First-principles data

orthorhombic Pb₅Hg₂S₆Se (#44) was studied in DFT-PBEsol, where its direction-averaged hole mass mh (harmonic mean) equals 0.828 m_0.
rhombohedral Zr₄CN₃ (#166) (+1.5% shear deformation between [0001] and [11̄00]) was studied in r2SCAN+SOC, where its density of states N(E) averaged over approximately EF ± 0.2 eV equals 0.295 states/eV per atom.